Q: What does WC give for IrCoAl₂ (No. 123)?
A: The net magnetization is 0.0 μB per atom.

Task: estimate the mBEEF result for Pb₂FeTaO₆ (No. 25) (-1% [001] uniaxial strain) (remark: not the ground state).
Answer: net magnetization 0.5 μB per atom

Task: estimate the GGA-PBEsol result for ReCo₂Ge (No. 225).
Answer: net magnetization 0.7 μB per atom

Task: estimate the mBEEF result for Fe2Co7Pt3 (Cm).
Answer: net magnetization 1.6 μB per atom

Q: What does AM05 give for La2Ni3MnPb4 (P-4m2) (remark: not the ground state)?
A: The net magnetization is 0.4 μB per atom.

Q: What does GGA-PBEsol give for Rb2MgMnF6 (P4/mmm) (+0.5% biaxial strain in the (001) plane) (remark: not the ground state)?
A: The net magnetization is 0.5 μB per atom.

Task: estimate the MS-PBEl result for Ca₂ScMoO₆ (No. 12) (remark: doubtful).
Answer: net magnetization 0.1 μB per atom

Task: estimate the r²SCAN result for RuGaCl₆ (No. 148) (ε_biax = +1.5% in the (0001) plane).
Answer: net magnetization 0.1 μB per atom

Q: What does DFT-LDA give for Co2FePtNi2 (P4mm)?
A: The net magnetization is 1.3 μB per atom.

Q: What does HSE give for RbCuMnTe₂ (No. 119) (+1.2% [001] uniaxial strain)?
A: The net magnetization is 1.0 μB per atom.

Q: What does optB88-vdW give for Mn₅Fe₂Pt₃ (No. 123)?
A: The net magnetization is 1.8 μB per atom.

Q: What does SCAN give for ZrMnGe (No. 139) (+2.25% strain along [001], no Poisson relaxation)?
A: The net magnetization is 0.8 μB per atom.

Task: estimate the DFT-LDA result for MnS2 (P-3m1) (+1.2% biaxial strain in the (0001) plane).
Answer: net magnetization 0.8 μB per atom

Q: What does GGA-PBEsol give for Mo₇Co (No. 166) (remark: not the ground state)?
A: The net magnetization is 0.2 μB per atom.

Q: What does GGA-PBEsol give for TiIn₂AlO₆ (No. 146) (ε_biax = +1% in the (0001) plane)?
A: The net magnetization is 0.1 μB per atom.

Task: estimate the MGGAC result for HNiOF (No. 160) (parallel magnetic moments).
Answer: net magnetization 0.5 μB per atom

Task: estimate the HSEsol result for Pt₃RhCo₆ (No. 156).
Answer: net magnetization 1.4 μB per atom

Task: estimate the MS-B86bl result for TaRuPt₄ (No. 216).
Answer: net magnetization 0.2 μB per atom

Q: What does SOGGA give for Zr₄FeN₂ (No. 63) (in the ferromagnetic phase)?
A: The net magnetization is 0.0 μB per atom.

Task: estimate the optB86b-vdW+U result for Na2Mn3Cl8 (R-3m) (spins 120° order).
Answer: net magnetization 0.0 μB per atom

Task: estimate the GGA-PBEsol result for MnCo2Mg3 (P4/mmm).
Answer: net magnetization 0.7 μB per atom

Q: What does SOGGA give for Co₃Al₄ (No. 139)?
A: The net magnetization is 0.4 μB per atom.

Task: estimate the r²SCAN result for ZrNb₂Mn₃ (No. 139).
Answer: net magnetization 0.1 μB per atom

Task: estimate the HISS result for IrCo₆Ni₅ (No. 65).
Answer: net magnetization 1.4 μB per atom

Q: What does r²SCAN give for AgFeClBr₃ (No. 1)?
A: The net magnetization is 0.0 μB per atom.

Q: What does GGA-PBEsol give for Hf3NbFe4 (P4/mmm)?
A: The net magnetization is 0.1 μB per atom.

Task: estimate the GGA-PBEsol result for BaMn₂Ge₂ (No. 139) (ferromagnetic (100) sheets with alternating magnetization).
Answer: net magnetization 0.0 μB per atom

Q: What does HSE give for NpIr₂Si₂ (No. 129) (+1.5% [001] uniaxial strain) (remark: not the ground state)?
A: The net magnetization is 0.8 μB per atom.

Task: estimate the r²SCAN result for HfMnIrGe (No. 216) (same cell size and shape as TiMnIrGe).
Answer: net magnetization 0.0 μB per atom

Q: What does mBJ give for MnZnSc₄Se₈ (No. 216)?
A: The net magnetization is 0.4 μB per atom.

Q: What does rMGGAC give for La₂Rh₄FeSb₃ (No. 115)?
A: The net magnetization is 0.3 μB per atom.

Task: estimate the DFT-LDA result for AlB2-type CrB2 (P6/mmm).
Answer: net magnetization 0.0 μB per atom